Simulation summary

Crystal	System	Method	Result
aqueous [Cd(C3H2O4)(OH)(H2O)4]⁻	octahedral, singlet, ligand bound by 1 carboxyl O; ligand, in any protonation state: malonate	B3LYP-D4/C-PCM with 12 explicit outer waters	average bond distance between Cd and the carboxyl O of the ligand 2.353 angstrom; average Cd–OH bond length 2.208 angstrom; average cadmium–water bond length 2.389 angstrom; hydrogen-bond number NHB (donor: solute, acceptor: outer waters) 7; number of H-bonds accepted from outer-shell waters 10
[Cd(C6H6O7)(H2O)3](aq)	octahedral, singlet, ligand bound by 1 alcohol OH and 2 carboxyl O, protonated at carboxyl O and coordinated alcohol O; ligand, in any protonation state: citrate	B3LYP-D4/C-PCM with 12 explicit outer waters	average bond distance between Cd and the carboxyl O of the ligand 2.308 angstrom; mean bond length from Cd to the ligand's alcohol OH 2.383 angstrom; average cadmium–water bond length 2.318 angstrom; hydrogen-bond number NHB (donor: solute, acceptor: outer waters) 7; number of H-bonds accepted from outer-shell waters 6